1. free-standing (010) slab of polar orthorhombic (Pca21) HfO2 with 7 cation layers, c as the polar axis, unpassivated: r2SCAN+rVV10 (remark: not checked against measurements) bulk-normalized polar displacement at the slab center (component along the bulk polarization) 108 %, magnitude of the cation off-centring relative to the anions, parallel to the surface, at the centre of the film 0.309 angstrom, mid-film cation–anion polar displacement (out-of-plane magnitude) 0.002 angstrom
2. free-standing (111) slab of polar orthorhombic (Pca21) ZrO2 with 8 cation layers, c as the polar axis, unpassivated: r2SCAN+rVV10 (remark: not checked against measurements) bulk-normalized polar displacement at the slab center (component along the bulk polarization) 73 %, magnitude of the cation off-centring relative to the anions, parallel to the surface, at the centre of the film 0.216 angstrom, polar displacement of cations relative to anions at the film center, toward the positive surface 0.062 angstrom
3. free-standing (001) slab of polar orthorhombic (Pca21) Hf0.5Zr0.5O2 with 3 cation layers, adsorbed OH⁻/H⁺ pairs at 1 per 26 Å² (anion on the positive face, cation on the negative), alternately stacked Hf and Zr planes, polar direction parallel to c: r2SCAN+rVV10 (remark: not checked against measurements) bulk-normalized polar displacement at the slab center (component along the bulk polarization) 113 %, magnitude of the cation off-centring relative to the anions, parallel to the surface, at the centre of the film 0.030 angstrom, polar displacement of cations relative to anions at the film center, toward the positive surface 0.328 angstrom